Relaxed structures from a DFT study of Sn on Pd's site at the 1/2⟨110⟩ edge dislocation in Pd (Fm-3m)

They can include metastable forms and reference structures, such as a clean host or a free molecule. Learned potentials proposed many of the starting structures, and made any amorphous part.

The defect in the perfect supercell (Pd287Sn), relaxed in PBEsol with the first 48 atoms held:
288
Lattice="21.9351 0 0 10.9675 20.1486 0 0 0 9.4982" pbc="T T T"
Pd 5.484 6.716 0
Pd 8.226 6.716 0
Pd 10.968 6.716 0
Pd 13.709 6.716 0
Pd 9.597 2.239 0.792
Pd 17.822 8.955 0.792
Pd 20.564 8.955 0.792
Pd 23.306 8.955 0.792
Pd 20.564 15.671 0.792
Pd 8.226 4.478 1.583
Pd 10.968 4.478 1.583
Pd 19.193 11.194 1.583
Pd 21.935 11.194 1.583
Pd 9.597 0 2.375
Pd 6.855 6.716 2.375
Pd 9.597 6.716 2.375
Pd 12.339 6.716 2.375
Pd 20.564 13.432 2.375
Pd 16.451 8.955 3.166
Pd 19.193 8.955 3.166
Pd 21.935 8.955 3.166
Pd 24.677 8.955 3.166
Pd 9.597 4.478 3.958
Pd 20.564 11.194 3.958
Pd 5.484 6.716 4.749
Pd 8.226 6.716 4.749
Pd 10.968 6.716 4.749
Pd 13.709 6.716 4.749
Pd 9.597 2.239 5.541
Pd 17.822 8.955 5.541
Pd 20.564 8.955 5.541
Pd 23.306 8.955 5.541
Pd 20.564 15.671 5.541
Pd 8.226 4.478 6.332
Pd 10.968 4.478 6.332
Pd 19.193 11.194 6.332
Pd 21.935 11.194 6.332
Pd 9.597 0 7.124
Pd 6.855 6.716 7.124
Pd 9.597 6.716 7.124
Pd 12.339 6.716 7.124
Pd 20.564 13.432 7.124
Pd 16.451 8.955 7.915
Pd 19.193 8.955 7.915
Pd 21.935 8.955 7.915
Pd 24.677 8.955 7.915
Pd 9.597 4.478 8.707
Pd 20.564 11.194 8.707
Pd 0.01 0.013 -0.001
Pd 5.491 0.001 0
Pd 8.229 0.001 0.001
Pd 10.966 0.002 0.001
Pd 13.704 0.002 0
Pd 19.186 0.014 -0.001
Pd 8.225 13.426 0.005
Pd 10.969 13.426 0.005
Pd 13.712 13.429 0.001
Pd 16.453 13.431 0
Pd 19.194 13.432 0
Pd 21.934 13.432 0
Pd 27.417 13.429 0
Pd 4.118 2.242 0.791
Pd 6.857 2.24 0.792
Pd 12.338 2.24 0.793
Pd 15.078 2.242 0.791
Pd 20.565 2.246 0.786
Pd 1.379 2.251 0.79
Pd 17.817 2.251 0.79
Pd 6.855 8.953 0.793
Pd 9.597 8.953 0.793
Pd 12.338 8.953 0.793
Pd 15.08 8.955 0.792
Pd 26.048 8.955 0.792
Pd 9.597 15.66 0.803
Pd 12.348 15.665 0.796
Pd 15.087 15.671 0.791
Pd 17.826 15.67 0.791
Pd 23.303 15.671 0.791
Pd 26.042 15.67 0.79
Pd 28.781 15.666 0.796
Pd 2.747 4.484 1.583
Pd 5.486 4.478 1.584
Pd 13.708 4.479 1.583
Pd 16.448 4.485 1.583
Pd 19.193 4.484 1.577
Pd 21.937 4.483 1.578
Pd 8.226 11.19 1.588
Pd 10.968 11.19 1.588
Pd 13.71 11.192 1.585
Pd 16.452 11.194 1.583
Pd 24.677 11.194 1.582
Pd 27.419 11.193 1.584
Pd 10.979 17.911 1.591
Pd 13.722 17.91 1.579
Pd 16.46 17.91 1.582
Pd 19.196 17.91 1.584
Pd 21.933 17.91 1.584
Pd 24.67 17.91 1.583
Pd 27.408 17.911 1.58
Pd 30.152 17.912 1.592
Pd 1.379 0.004 2.372
Pd 4.119 0.001 2.373
Pd 6.858 0.001 2.376
Pd 12.337 0.001 2.376
Pd 15.078 0.001 2.373
Pd 17.817 0.005 2.372
Pd 20.566 0.007 2.376
Pd 4.114 6.718 2.375
Pd 15.08 6.718 2.375
Pd 17.822 6.719 2.373
Pd 20.565 6.72 2.371
Pd 23.307 6.719 2.373
Pd 9.597 13.422 2.387
Pd 12.339 13.429 2.378
Pd 15.081 13.432 2.374
Pd 17.822 13.432 2.374
Pd 23.306 13.432 2.374
Pd 26.047 13.432 2.374
Pd 28.789 13.43 2.378
Pd 2.747 2.242 3.164
Pd 5.487 2.239 3.167
Pd 8.227 2.239 3.167
Pd 10.968 2.239 3.167
Pd 13.709 2.24 3.167
Pd 16.45 2.243 3.164
Pd 19.193 2.245 3.159
Pd 21.939 2.244 3.158
Pd 5.484 8.954 3.167
Pd 8.225 8.952 3.168
Pd 10.968 8.952 3.168
Pd 13.709 8.954 3.167
Pd 10.971 15.669 3.171
Pd 13.715 15.67 3.167
Pd 16.454 15.671 3.166
Pd 19.194 15.671 3.166
Pd 21.934 15.67 3.166
Pd 24.674 15.671 3.165
Pd 27.413 15.67 3.167
Pd 30.157 15.669 3.171
Pd 20.565 4.486 3.948
Pd 4.115 4.479 3.958
Pd 6.856 4.478 3.958
Pd 12.338 4.478 3.958
Pd 15.079 4.479 3.958
Pd 17.822 4.481 3.954
Pd 23.308 4.481 3.953
Pd 6.854 11.191 3.96
Pd 9.597 11.186 3.966
Pd 12.34 11.19 3.961
Pd 15.082 11.192 3.957
Pd 17.823 11.193 3.957
Pd 23.305 11.193 3.957
Pd 26.046 11.193 3.956
Pd 12.355 17.91 3.957
Pd 15.089 17.91 3.957
Pd 17.826 17.91 3.958
Pd 20.565 17.91 3.958
Pd 23.304 17.91 3.958
Pd 26.041 17.91 3.957
Pd 28.775 17.91 3.957
Pd 31.532 17.91 3.956
Pd 0.006 0.003 4.742
Pd 2.749 0.001 4.747
Pd 5.488 0 4.75
Pd 8.228 0 4.75
Pd 10.968 0.001 4.75
Pd 13.708 0.001 4.749
Pd 16.448 0.002 4.747
Pd 19.191 0.002 4.742
Pd 16.452 6.717 4.748
Pd 19.194 6.719 4.747
Pd 21.936 6.719 4.746
Pd 24.678 6.717 4.748
Pd 13.712 13.429 4.75
Pd 16.453 13.431 4.748
Pd 19.194 13.432 4.749
Pd 21.935 13.432 4.749
Pd 24.675 13.432 4.748
Pd 27.415 13.429 4.75
Pd 8.223 13.427 4.755
Pd 10.969 13.427 4.755
Pd 1.373 2.242 5.535
Pd 4.115 2.239 5.54
Pd 6.856 2.239 5.541
Pd 12.339 2.24 5.541
Pd 15.081 2.24 5.54
Pd 17.823 2.242 5.535
Pd 20.566 2.25 5.527
Pd 6.854 8.952 5.542
Pd 9.597 8.952 5.543
Pd 12.339 8.952 5.542
Pd 15.081 8.953 5.54
Pd 26.047 8.954 5.54
Pd 9.596 15.665 5.536
Pd 12.345 15.667 5.541
Pd 15.084 15.67 5.542
Pd 17.824 15.67 5.54
Pd 23.304 15.67 5.54
Pd 26.043 15.671 5.541
Pd 28.783 15.667 5.542
Pd 2.743 4.479 6.33
Pd 5.485 4.477 6.332
Pd 13.71 4.478 6.332
Pd 16.452 4.479 6.33
Pd 19.194 4.482 6.326
Pd 21.936 4.482 6.326
Pd 8.225 11.188 6.336
Pd 10.969 11.188 6.337
Pd 13.714 11.186 6.332
Pd 16.453 11.192 6.331
Pd 24.675 11.193 6.331
Pd 27.415 11.187 6.331
Pd 10.978 17.909 6.321
Pd 13.721 17.91 6.334
Pd 16.459 17.909 6.332
Pd 19.196 17.909 6.332
Pd 21.933 17.91 6.331
Pd 24.67 17.91 6.332
Pd 27.408 17.91 6.334
Pd 30.151 17.909 6.322
Pd 1.381 0.006 7.117
Pd 4.12 0.001 7.124
Pd 6.859 0 7.124
Pd 12.336 0.001 7.124
Pd 15.075 0.001 7.124
Pd 17.815 0.006 7.117
Pd 20.566 0.012 7.11
Pd 4.113 6.716 7.123
Pd 15.081 6.716 7.123
Pd 17.823 6.718 7.122
Pd 20.565 6.718 7.121
Pd 23.307 6.718 7.121
Pd 9.597 13.425 7.127
Pd 12.346 13.42 7.123
Pd 15.084 13.429 7.123
Pd 17.823 13.431 7.123
Pd 23.305 13.431 7.123
Pd 26.044 13.43 7.123
Pd 28.783 13.421 7.123
Pd 2.745 2.242 7.913
Pd 5.486 2.24 7.916
Pd 8.227 2.24 7.915
Pd 10.968 2.24 7.916
Pd 13.709 2.24 7.915
Pd 16.451 2.243 7.913
Pd 19.193 2.245 7.908
Pd 21.938 2.245 7.908
Pd 5.483 8.953 7.916
Pd 8.226 8.953 7.917
Pd 10.968 8.953 7.918
Pd 13.71 8.953 7.916
Pd 10.976 15.658 7.913
Pd 13.718 15.667 7.916
Pd 16.458 15.669 7.915
Pd 19.195 15.669 7.914
Pd 21.933 15.67 7.915
Pd 24.67 15.67 7.915
Pd 27.411 15.668 7.916
Pd 30.153 15.658 7.914
Pd 4.115 4.479 8.706
Pd 6.856 4.478 8.707
Pd 12.338 4.478 8.707
Pd 15.08 4.479 8.706
Pd 17.822 4.482 8.703
Pd 20.565 4.48 8.701
Pd 23.309 4.482 8.703
Pd 6.854 11.189 8.709
Pd 9.597 11.191 8.711
Pd 12.34 11.189 8.709
Pd 15.082 11.192 8.707
Pd 17.823 11.193 8.707
Pd 23.306 11.193 8.707
Pd 26.047 11.192 8.706
Pd 12.357 17.91 8.705
Pd 15.098 17.91 8.706
Pd 17.833 17.909 8.706
Pd 20.565 17.91 8.707
Pd 23.297 17.911 8.708
Pd 26.032 17.911 8.707
Pd 28.773 17.91 8.707
Sn 31.532 17.91 8.705
Pd 2.751 0.004 9.496
Pd 16.444 0.005 9.496
Pd 16.451 6.719 9.497
Pd 19.194 6.719 9.495
Pd 21.936 6.718 9.495
Pd 24.678 6.719 9.497
Pd 24.675 13.431 9.497
